First-principles data

Mn diffusion along the (10-11)[1-210] symmetric tilt grain boundary in hcp Ru by PBEsol (remark: the same calculation in r2SCAN missed its lab check) -> migration energy of the Mn–vacancy pair on Ru sites along [1-210] 2.25 eV, migration energy of the Mn–vacancy pair on Ru sites along [10-1-2] 2.89 eV, diffusion barrier of the Mn interstitial or interstitialcy along [1-210] 0.93 eV, diffusion barrier of the Mn interstitial or interstitialcy along [10-1-2] 2.27 eV